Computed values

We ran r²SCAN+rVV10 on the reaction Ga(CH3)2* → GaCH3* + CH3* (decomposition of an adsorbed fragment; the group's CH3 moves to a surface Ga atom that is three or more bonds from its site, and its Ga atom bonds to a surface N atom that is two bonds from its site) at two bonded surface atoms (Ga-H and N-Ga(CH3)2) on otherwise clean GaN(10-10) (1.32 nm² cell) and found that its formed C-Ga bond length in the final state (FS) is 1.97 Å and its formed Ga-N bond length in the final state (FS) is 1.95 Å.

When an isolated system of one neutral phosphorus atom and one neutral ruthenium atom (lowest-energy electronic state found) is calculated with scalar-relativistic r²SCAN, the energy gap between the two lowest electronic configurations found at 1 Å is 0.79 eV, the energy gap between the two lowest electronic configurations found at 1.1 Å is 0.18 eV, the energy gap between the two lowest electronic configurations found at 1.2 Å is 0.40 eV, the energy gap between the two lowest electronic configurations found at 1.3 Å is 0.88 eV, the energy gap between the two lowest electronic configurations found at 1.4 Å is 0.75 eV and the energy gap between the two lowest electronic configurations found at 1.5 Å is 0.37 eV.

We ran RPBE//rev-vdW-DF2 on the Rh(CH2CHCH2)3* + O* → Rh(CH2CHCH2)2(CH2CHCH)* + OH* step on the (211) surface of Rh and found that its activation barrier from reactants adsorbed at infinite separation is 1.44 eV.

When the process e⁻ + MgH(OH) → MgH⁻ + OH (DEA, gas phase) is calculated with PBE0-D3(BJ)//ωB97X-D3(BJ) (remark: not checked against measurements), the thermochemical reaction threshold ΔE(0 K) is 3.70 eV.

When a Ca atom occupying an In lattice site in indium(III) phosphide (charge state -1, free-carrier scattering neglected, defect concentration 1 × 10²⁰ cm⁻³) is calculated with r²SCAN + T-matrix and Boltzmann transport (remark: this method missed its lab check on dopants that give free carriers; the defect's scattering is probably a little low), the lattice thermal conductivity κL at 200 K is 30.2 W/m·K, the lattice thermal conductivity κL at 400 K is 17.6 W/m·K and the lattice thermal conductivity κL at 600 K is 12.4 W/m·K.

When Heusler Ni2HfAl [Fm-3m] (r2SCAN structure) is calculated with r²SCAN + SOC, the ρ₀ × λ, isotropic constant electron mean free path is 9.87 ×10⁻¹⁶ Ω m².

When the reaction O-H* + MoCl5 → O-MoCl4* + HCl at a full inhibitor layer of ethanethiol (bound by EtSH + OH* → C2H5S* + H2O; 4.5 per nm²) on amorphous Al2O3 film surface with an areal OH density of 7.2/nm² (1.11 nm² surface unit cell) is calculated with rev-vdW-DF2//r²SCAN+rVV10 (remark: not checked against measurements; one patch of a glass that a learned potential made; the slab has a lower form), the reaction energy with the products still adsorbed, referenced to the separated reactants is -0.55 eV and the overall reaction energy, separated reactants to separated products is -0.29 eV.

When a C atom (bonded to 2 H and 2 C; one of 2 alike) of intact adsorbed tricarbonyl(1,3-cyclohexadiene)ruthenium on clean (100) surface of TiN (0.86 nm⁻² coverage) is calculated with r²SCAN on r²SCAN+rVV10 geometries, the ground-state q_Bader(C) is 0.05 e and the max–min spread in initial-state C 1s chemical shifts among like atoms is 0.19 eV.

We ran r2SCAN meta-GGA on a Co atom occupying an Y lattice site in monoclinic yttrium aluminum nitride (YAl3N4) [Cm] (atomically ordered alloy) (remark: this charge state isn't settled) and found that its Bader charge of the Co atom in charge state +1 is 1.29 e.

We ran RPBE on the Ru monomer on Co(0001) with a quarter of the first-layer atoms replaced by Ir (remark: the same calculation in r2SCAN+rVV10 missed its lab check on metal adatoms; the added element's arrangement is assumed) and found that its E_ads (vs. isolated atom, negative = bound) is -4.112 eV.

We ran r2SCAN meta-GGA on an O atom (bonded to 1 In and 2 Ga; 2.86 Å from the defect) at an O vacancy holding two H (charge +2; as one H on metal and a hydroxyl; the missing O was bonded to 1 In and 2 Ga; nearest metals Ga at 1.6 Å, Ga at 2.0 Å, In at 2.6 Å, Ga at 3.2 Å and Ga at 3.3 Å) in amorphous oxide with a metal composition of In:Ga:Zn = 1:4:1 (remark: not checked against measurements; a learned potential made the glass; without the cell's charged background, about 0.2 eV higher per unit of positive charge; with the core hole its sign may differ) and found that its O 1s BE shift (initial state only) vs. mean O BE of the defect-free film is -0.23 eV and its defect-induced initial-state shift in the O 1s binding energy of the same atom is 0.05 eV.

We ran r2SCAN meta-GGA on H_i near the a-Al2O3/a-SiO2 interface (d = 0.3 Å from interface 2 into a-SiO2, bonding: 1 O (q = +1), 1 Al (q = -1)) (remark: one site in one model; a metastable level in HSE06; a lower state of another sort isn't counted; the H stays a proton, with its electrons on the stack's own atoms; its depth differs with its charge; the same calculation in HSE06 missed its lab check) and found that its (+1/0) charge transition level above the a-Al2O3 VBM is 4.29 eV and its (0/-1) charge transition level above the a-Al2O3 VBM is 1.59 eV.

When a Si atom (in Cl3Si; bonded to 3 Cl, and to O of the surface) of reacted SiCl4 (split into Cl3Si (on O and Zn) and Cl (on Ga)) on clean surface of InGaZnO4 in the amorphous phase (0.86 nm⁻² coverage) is calculated with PBEsol ΔSCF on r²SCAN+rVV10 geometries (remark: its lab check passed, but had no case like this; one small patch, and a learned potential made the glass; other products may be lower), the Si 2p3/2 binding energy (referenced to the vacuum level of the adsorbate-free surface, calibrated to one measured line) is 108.88 eV.

We ran B2GP-PLYP-D3(BJ)//ωB97X-D3(BJ) on electron-impact dissociative attachment of MoH2F gas forming MoHF and H⁻ (remark: not checked against measurements) and found that its thermochemical reaction threshold ΔE(0 K) is 2.00 eV.

When a Ga atom (bonded to 4 O; 2.81 Å from the defect) at an O vacancy holding two H (charge 0; as two H on metals; the missing O was bonded to 3 Ga; nearest metals Ga at 1.6 Å, Ga at 2.0 Å, Ga at 2.1 Å, Ga at 3.5 Å and Ga at 3.5 Å) in a-GaZnO (Ga:Zn = 5:1) is calculated with LAK on r²SCAN geometries (remark: such values missed their lab check; a learned potential made the glass), the C_Q (e²qQ/h) of ⁷¹Ga is 11.8 MHz.

When an F atom (bonded to Ta of the surface; F-surface Ta 1.88 Å) of reacted NF3 (split into N (on Ta) and 3 × F (on Ta)) on clean, distorted cubic TaN(100) surface (0.65 nm⁻² coverage) is calculated with PBEsol ΔSCF on r²SCAN+rVV10 geometries (remark: its lab check passed, but had no case like this; the thin slab distorts; the surface is metastable, as it has a lower form; the slab is probably too thin, so it may be 0.4 eV off; other products may be lower), the fluorine 1s electron binding energy below the Fermi level after calibration against a single experimental peak is 685.27 eV.